Within rev-vdW-DF2, CH3CH(CH3)OH adsorbed on the Ru(0001) surface with 1.9 preadsorbed EtCp ligands per nm² (1.59 nm² cell) is found to have a shortest bond from adsorbate O to surface Ru of 2.37 Å, a longest C-C bond length within the adsorbate of 1.52 Å and a C-O bond length within the adsorbate of 1.46 Å.